First-principles data

orthorhombic Si6TaTi2 (C222)
functional: HSE06 hybrid DFT
calculated band gap: 0.00 eV

rhombohedral Br3InSn (R3c), (11-20) slab, thickness t = 15.9 Å
functional: HSE06 hybrid DFT
calculated band gap: 2.59 eV

monoclinic Li8O16SeTe3 (P2)
functional: GW (G0W0 from r2SCAN)
calculated band gap: 4.87 eV

tetragonal Mo5TaTiW (P42/mmc)
functional: HISS
calculated band gap: 0.00 eV

tetragonal Cs4O4Ru (I4/m), (001) slab, thickness t = 8.8 Å
functional: HSE06 hybrid DFT
remark: not the ground state
calculated band gap: 1.88 eV

orthorhombic C2KO2Rb (Cmcm)
functional: HSE12
calculated band gap: 3.78 eV

hexagonal CrIr (P-6m2)
functional: r2SCAN+SOC
calculated band gap: 0.00 eV

tetragonal Au2Yb (I4/mmm), (110) slab, thickness t = 7.8 Å
functional: r2SCAN+D4
remark: 4f levels left out
calculated band gap: 0.00 eV

tetragonal GeHgRb2Se4 (I-4), (100) slab, thickness t = 15.5 Å
functional: HSE06 hybrid DFT
calculated band gap: 2.19 eV

cubic CuMg2Ni (Fm-3m), (110) slab, thickness t = 8.7 Å
functional: LDA (VWN)
calculated band gap: 0.00 eV

Rh2WO6 (P42/mnm)
functional: PBEsol+DMFT
calculated band gap: 0.68 eV

Pb4SeS3 (Cmmm)
functional: HSE06 hybrid DFT
calculated band gap: 0.84 eV

ThAu2In, (110) film, about 12 Å thick, with Ag for the outermost Au
functional: HSEsol
calculated band gap: 0.00 eV

monoclinic AgCdCuSe4Sn (C2)
functional: B1WC
calculated band gap: 0.54 eV

monoclinic Br4K2Sn (C2/m)
functional: HSE06 hybrid DFT
calculated band gap: 3.11 eV

rhombohedral CoFe3Ni (R3m)
functional: PBEsol+DMFT
remark: not the ground state
calculated band gap: 0.00 eV

rhombohedral RbS2Sc (R-3m), (11-20) slab, thickness t = 11.4 Å
functional: HISS
calculated band gap: 3.43 eV

orthorhombic Ag2GeSe3TeZn (Amm2)
functional: SCAN+rVV10
calculated band gap: 0.00 eV

tetragonal B2C2Sr (I4/mcm)
functional: r2SCANh
calculated band gap: 0.98 eV

monoclinic Mg2N3Ta (C2/c)
functional: HSE06 hybrid DFT
calculated band gap: 2.69 eV

tetragonal Au2Cu (I4/mmm), (001) slab, thickness t = 11.0 Å
functional: HSE06 hybrid DFT
calculated band gap: 0.00 eV

wurtzite aluminum arsenide, (11-20) slab, thickness t = 6.0 Å
functional: HSE06@PBE
calculated band gap: 1.76 eV
experimental value: bulk AlAs (zinc blende, F-43m): band gap = 2.2 eV (300 K)

CoAgAl2 (I-4m2), (100) surface, 5.5 Å film
functional: GGA-PBEsol
calculated band gap: 0.00 eV

tetragonal As2Ni4Y (P42/mnm), (001) slab, thickness t = 3.7 Å
functional: HSE06 hybrid DFT
calculated band gap: 0.00 eV

Fr2PtH2 (I4/mmm), (100) surface, 8.8 Å film
functional: HSE06 hybrid DFT
calculated band gap: 1.02 eV

rhombohedral BiCsSTe (R3m), (11-20) slab, thickness t = 8.7 Å
functional: DFT-LDA
calculated band gap: 1.60 eV

tetragonal CoHf4P (P4/mcc), (101) slab, thickness t = 4.0 Å
functional: GGA-PBEsol
calculated band gap: 0.00 eV

tetragonal AgTi2 (I4/mmm), (100) slab, thickness t = 4.4 Å
functional: HSEsol
calculated band gap: 0.00 eV

BaGaSnSb3 (P21/m), (010) surface, 6.7 Å film
functional: r2SCAN meta-GGA
calculated band gap: 0.00 eV

orthorhombic HNaSb2Sr3 (Immm), (100) slab, thickness t = 11.8 Å
functional: HISS+SOC
calculated band gap: 0.00 eV

orthorhombic Ga2MgPtSr (Imm2), (100) slab, thickness t = 8.7 Å
functional: HSE03
calculated band gap: 0.00 eV

monoclinic Al2BGaIn2P6 (Cm)
functional: HSE06 hybrid DFT
calculated band gap: 1.49 eV